DFT results

## unsupported 6-cation-layer HfO₂ (001) slab cleaved from the tetragonal P42/nmc phase, ε_∥ = -1.5% (biaxial), both faces clean, (hkl) in the 3.6 × 3.6 × 5.2 Å setting
r2SCAN+rVV10 results
remark: not checked against measurements
effective coordination number in cation layer 1 (counted from the surface, mean of both faces): 4.7
effective coordination number in cation layer 2 (counted from the surface, mean of both faces): 5.9
effective coordination number in cation layer 3 (counted from the surface, mean of both faces): 6.3

## slab model of the orthorhombic Pca21 ZrO₂ (101) surface (free-standing, 8 cation layers), polar direction [001], HCl taken up on top and bottom (1 each per 37 Å² cell), faces identified by the polarization of the freshly cut slab
r2SCAN+rVV10 results
remark: not checked against measurements; the film left that phase as it relaxed, and what it became depends on the search
effective coordination number in cation layer 1 (counted from the polarization's positive face): 5.7
effective coordination number in cation layer 2 (counted from the polarization's positive face): 6.7
effective coordination number in cation layer 3 (counted from the polarization's positive face): 6.8
effective coordination number in cation layer 4 (counted from the polarization's positive face): 6.7
effective coordination number in cation layer 5 (counted from the polarization's positive face): 6.7
effective coordination number in cation layer 6 (counted from the polarization's positive face): 6.8

## unsupported 6-cation-layer Hf₀.₅Zr₀.₅O₂ (110) slab cleaved from the tetragonal P42/nmc phase, uncapped, strained -1.5% along both in-plane axes, Hf and Zr each occupying every other cation plane, face indexed on a 3.6 × 3.6 × 5.2 Å lattice
r2SCAN+rVV10 results
remark: not checked against measurements; it may have no barrier to the lower form; only metastable
effective coordination number in cation layer 1 (counted from the surface, mean of both faces): 4.9
effective coordination number in cation layer 2 (counted from the surface, mean of both faces): 6.5
effective coordination number in cation layer 3 (counted from the surface, mean of both faces): 6.9